NbTi2N3 in I4/mmm, No. 139, neutral vacant niobium site (Va(Nb)), supercell of 30 atoms
functional: LDA
average DOS within approximately ±0.4 eV of the Fermi level: 0.397 states/eV per atom